crystal, space group, case, method, result
Ni2Ga, P6_3/mmc, "(11-20) surface plane, nonmagnetic calculation", r²SCAN, vacuum work function 4.91 eV
CaSnI4, P2/m, -, "Meep, on r2SCAN with the gap of HSE06", wire-grid polarizer extinction ratio at 248 nm 34.4 dB; 248 nm transmittance as a wire-grid polarizer 44 %